Zr on B's site in BN (space group F-43m) (charge +1, no free-carrier scattering, 1e20 defects/cm³) was studied in PBEsol (partly with r2SCAN force constants) + T-matrix and Boltzmann transport (remark: the same calculation in r2SCAN missed its lab check on dopants that give free carriers; the defect's scattering is probably a little low; from a small supercell, whose images affect the defect strongly), where its phonon thermal conductivity degradation (T = 300 K) equals 68 % and its added lattice thermal resistivity Δ(1/κL) at room temperature equals 2.4 m K/kW.

Within r2SCAN + T-matrix and Boltzmann transport, V_O in rutile SnO2 (+2 charge state, 1 × 10²⁰ defects per cm³, excluding scattering by free carriers, isotropic average) (remark: this method missed its lab check on dopants that give free carriers; the defect's scattering is probably a little low; a lower structure may have been missed; this charge state may not be the stable one) is found to have a phonon thermal conductivity degradation (T = 300 K) of 28 % and an added lattice thermal resistivity Δ(1/κL) at room temperature of 8.3 m K/kW.